Computed values

Q: What does r2SCAN+rVV10 give for Mn$_{2}$Ga$_{2}$Si (P$\bar{3}$m1, #164)?
A: The volume per atom is 14 Å³ per atom.

Q: What does HSE06 give for V$_{Si}^{0}$ (10-fold site) in Mo$_{3}$Si$_{4}$ (I4/mmm, #139) (35-atom host supercell)?
A: The mean density of states in a window of roughly ±0.4 eV centred on E$_{F}$ is 0.238 states/eV per atom.

Q: What does LDA give for NaAgGa$_{2}$Te$_{4}$ (I$\bar{4}$, #82) (remark: doubtful: it includes the strain energy of another functional's geometry)?
A: The mixing energy relative to AgGaTe$_{2}$ and NaGaTe$_{2}$ in the I$\bar{4}$2d structure is 26.48 meV/atom.

Task: estimate the HSE06 result for the (110) face of potassium peroxide (KO) (Cmce, #64) (7.2 Å slab).
Answer: ionization energy 3.2 eV

Task: estimate the r2SCAN result for the (10$\bar{1}$0) face of La$_{6}$RhSn$_{2}$ (P$\bar{6}$2m, #189) (7.3 Å slab).
Answer: average nearest-neighbour interatomic distance 3.059 angstrom, film thickness measured between the outermost atomic centers 6.166 angstrom and minimum interatomic distance 2.922 angstrom

Task: estimate the PBEsol result for In$_{Al}$ in C38-type manganese aluminum germanide (sublattice concentration 1/8).
Answer: energy of substitution 1.0 eV

Task: estimate the LDA result for As$_{Te}$ (site 4 of 6) in Sc$_{2}$BiSbTe$_{6}$ (P1, #1) (sublattice concentration 1/18) (remark: doubtful: the moment doesn't fit the electron count, so bands are partly filled on this k-mesh).
Answer: total spin moment per cell 0.556 μ_B and max. atomic spin moment m$_{s}$ 0.111 μ_B

Q: What does PBEsol give for the (110) surface of RbTlS (C2/m) (16.8 Å film)?
A: The electron affinity χ is 2.3 eV.

Q: What does PET-OMat-S (machine-learned potential) give for Te$_{Pb}^{0}$ (site 2 of 4) in Pb$_{2}$SnS$_{2}$Te (P3m1, #156) (pure-element reservoirs, 36-atom supercell)?
A: The defect formation energy is 1.4 eV.

Task: estimate the r2SCAN result for manganese hexafluorotitanate (MnTiF$_{6}$) (Fm$\bar{3}$m, #225).
Answer: max. atomic spin moment m$_{s}$ 4.404 μ_B

Q: What does MS-PBEl give for Ta$_{Zr}$ (site 2 of 3) in Zr$_{3}$TiSb$_{2}$As$_{2}$ (P3m1, #156) (sublattice concentration 1/12)?
A: The mean density of states in a window of roughly ±0.4 eV centred on E$_{F}$ is 0.342 states/eV per atom.

Q: What does r2SCAN+SOC give for the (110) face of Mg$_{3}$Zn$_{2}$Sn (P4/mmm, #123) (11.7 Å slab)?
A: The mean density of states in a window of roughly ±0.2 eV centred on E$_{F}$ is 0.364 states/eV per atom.

Task: estimate the PBEsol result for KLi2AsBr6 (R-3).
Answer: volume per atom 30 Å³ per atom

Task: estimate the HSE06 result for Ni substituting for Zn (next to 6 La and 3 Mg) in MgLaZn (P31m) (1 in 9).
Answer: mean density of states in a window of roughly ±0.4 eV centred on E$_{F}$ 0.710 states/eV per atom

Task: estimate the TM result for a nanosheet of Ti$_{2}$MnTe$_{6}$ (C2/m, #12) (1L).
Answer: magnetic moment 0.3 μB per atom

Task: estimate the HSE06 result for a (001) film of Y2O3 (about 13 Å thick, with Lu for the outermost Y).
Answer: theoretical direct band gap 4.164 eV